With vdW-DF2, we obtain for TiZrSnS$_6$ (Cm) (remark: doubtful: the cell and its end members may not have kept one structure) an energy of mixing from TiSn2S6 and TiZr2S6 in the C2/m structure of 6.256 meV/atom.